Calculated properties

1. zircon-type hafnium(IV) silicate, O-site vacancy complexed with Ti incorporated on the Hf sublattice, charge -2, spin 1, about Cs symmetry, nucleus: Ti with 6 O at 2.21 to 2.55 Å, part of the defect and with the most spin: PBEsol on HSE06 geometries (remark: transition-metal guests' couplings missed their lab check; much of the isotropic part may be the PAW potential's error; the orbital term is left out, and may be large) isotropic ⁴⁷Ti hyperfine coupling a 26.7 MHz
2. two-layer stack of CdCl2 atop HfSe2 in the antiparallel registry lying halfway between AbC AcB and AbC BaC, anion positions in capital letters, lowest plane first, strained to remove the lattice mismatch: optB86b-vdW (remark: not checked against measurements; sensitive to the choice of valence shells) energy relative to AbC AcB stacking 16.58 meV per unit cell, interlayer spacing between the facing atomic planes 3.182 Å
3. amorphous gallium zinc oxide with an atomic Ga:Zn ratio of 5:1, O atom (bonded to 3 Ga at 1.85 to 1.89 Å) (the higher in coupling of 2 such), quenched structure 7, no defects: LAK on r2SCAN geometries (remark: such values missed their lab check; a learned potential made the glass) quadrupole coupling C_Q of ¹⁷O 5.30 MHz
4. (100) silicon with a 2×1 dimer reconstruction and every dimer atom singly F-terminated, etch step (*Si)2(*SiF)SiF + F2(g) → (*Si)(*SiF)SiF2 + *SiF (F2 breaking the Si-Si back bond; biaxially strained by -2%), 1.14 nm² slab model: r2SCAN+rVV10 length of the new Si-F bond in the product (shorter of two) 1.58 Å, length of the new Si-F bond in the product (longer of two) 1.63 Å
5. amorphous gallium zinc oxide with an atomic Ga:Zn ratio of 1:1, O atom (bonded to 2 Ga and 1 Zn; 3.45 Å from the defect) at an O vacancy (charge 0; the missing O was bonded to 2 Ga and 1 Zn; nearest metals Zn at 1.4 Å, Ga at 1.7 Å, Ga at 3.0 Å, Ga at 3.1 Å and Ga at 3.4 Å): HSE06 on r2SCAN geometries (remark: such values missed their lab check; a learned potential made the glass) quadrupole coupling C_Q of ¹⁷O 5.50 MHz
6. 4H-carborundum, N incorporated on the C sublattice complexed with Be incorporated on the Si sublattice, 4H polytype, charge 0, spin 1/2, on the hexagonal site of C and the hexagonal site of Si, about Cs symmetry, nucleus: C with 4 Si at 1.89 to 1.91 Å, 2.98 Å from the atom with the most spin, mean of 2 alike: r2SCAN on HSE06 geometries (remark: in a test radical the isotropic part was over 25% off the all-electron value) isotropic ¹³C hyperfine coupling a 14.6 MHz, axial ¹³C hyperfine coupling b (A∥ = a + 2b) 6.59 MHz
7. reaction of the SiCN model cluster Si(CH3)2(NH2)-NHSiH3 with HF2⁻ and NH4⁺ in water that breaks the Si–N bond, associative reaction path, 1 M etchant as a preformed complex, 3 added explicit waters: ωB97M-V/SMD//B3LYP-D4 (remark: this method missed its lab check) electronic energy of the reactant complex relative to the separated reactants -68.5 kJ/mol, electronic energy of the first transition state relative to the separated reactants (Si-F forms) -40.4 kJ/mol, electronic energy of the first intermediate relative to the separated reactants (adduct) -91.4 kJ/mol, electronic energy of the second transition state relative to the separated reactants (H transfer) -52.2 kJ/mol, electronic energy of the second intermediate relative to the separated reactants (adduct) -59.8 kJ/mol, electronic energy of the third transition state relative to the separated reactants (Si-N breaks) -49.7 kJ/mol
8. diffusion of magnesium along the Σ5 (210)[001] symmetrical tilt grain boundary in body-centered cubic molybdenum: RPBE (remark: the same calculation in r2SCAN missed its lab check) migration barrier of the Mg interstitial or interstitialcy (along [001]) 0.83 eV
9. RuTi (Pm-3m), interstitial Cl atom, Cl incorporated from HCl with loss of H2, at its preferred site coordinated to 2 Ru and 4 Ti: DFT-r2SCAN (remark: not checked against measurements) solution energy (without zero-point energy) 6.04 eV, solution energy (with zero-point energy) 6.07 eV
10. alpha-aluminum(III) oxide (R-3c), Hg incorporated on the Al sublattice, total magnetic moment 0 μB for q = -1 and 1 μB for q = -2: DFT-HSE06 (remark: such values missed their lab check) emission width at 0 K (hole capture at charge -2) 0.68 eV
11. bare rutile GeO2(110), ordered monolayer of the phosphonic acid C12H27O3P (R-PO(OH)2 → RPO3H* + H*, R = dodecyl, H* on a surface anion), molecules packed at 4.2 per nm², 3 to a cell: BEEF-vdW on rev-vdW-DF2 geometries (remark: not checked against measurements; sensitive to the slab's thickness; not every molecule is bonded to the surface; a proton has passed between the heads, so the equation gives their average form) reaction energy per molecule (from the uncoated surface and the gas, negative if favourable) -2.51 eV
12. adsorbate-free monoclinic ZrO2(-111) surface, ordered monolayer of the phosphonic acid C11H23O3P (R-PO(OH)2 → RPO3H* + H*, R = undec-10-enyl, H* on a surface anion), molecules packed at 2.25 per nm², 1 to a cell: rev-vdW-DF2 (remark: protons moved, so the layer isn't quite the equation's product) number of gauche bonds in the tails 0 per cell, mean number of bonds to the surface 3 per molecule, mean bond length from the molecule's O to the surface's Zr 2.18 Å